Simulation summary

| Formula | Symmetry | Theory | Result |
|---|---|---|---|
| tetragonal Ga$_2$SiTe | P$\bar{4}$m2 | r2SCAN | modulus of elasticity in shear 36 GPa; Young's modulus of elasticity 90 GPa |
| Ga2SbAs | I-42d | DD-RSH-CAM with spin-orbit coupling | calculated excess of the smallest direct bandgap over the fundamental bandgap at the DD-RSH-CAM level 0.00 eV |
| LuAlO$_3$ perovskite | - | fully quasi-harmonic phonons in HSE06 (with r2SCAN's k-mesh correction) | α$_V$/3 (300 K, full QHA, HSE06) 7.4 ×10⁻⁶ K⁻¹ |
| defect chalcopyrite ZnGa$_2$Se$_4$ | - | Boltzmann equation in r2SCAN+rVV10 | off-diagonal share of the lattice thermal conductivity at 300 K from r2SCAN Boltzmann transport 0.67 %; κ$_L$ anisotropy (max/min) at 300 K from the r²SCAN phonon BTE 1.30; lattice thermal conductivity along the least conductive direction at 300 K (BTE, r2SCAN) 7.82 W/m·K; average phonon linewidth-to-frequency ratio at 300 K from the Boltzmann transport equation with r2SCAN 0.69 %; orientation-averaged phonon thermal conductivity at 300 K from r²SCAN Boltzmann transport calculations 8.60 W/m·K; average κ$_{lat}$ (r2SCAN+vdW, 300 K, grain size 20 nm) 2.083 W/m·K |